Simulation summary

With DFT-PBEsol, we obtain for Sn substituting for Bi in Gd3Au3Bi4 in #220 (on 1 of 16 sublattice sites) (remark: doubtful) a total spin moment per cell of 83 μ_B.
With SCAN+rVV10, we obtain for Nb substituting for Sc in scheelite ScVO4 (on 1 of 8 sublattice sites) (remark: doubtful: it includes the strain energy of another functional's geometry) a ΔE_sub of 2.6 eV.
With r²SCAN+SOC, we obtain for La4PtSeTeS in #74 (remark: doubtful: it includes the strain energy of another functional's geometry) an alloy formation enthalpy from the Imma parent compounds La4PtSeS2 and La4PtSeTe2 of 73.30 meV/atom.
Calculations on Fe substituting for Mo in Mo2ReSnS8 in #44 (on 1 of 4 sublattice sites) with rev-vdW-DF2 yield a near-Fermi-level density of states (DOS, window half-width ≈ 0.4 eV) of 0.276 states/eV per atom.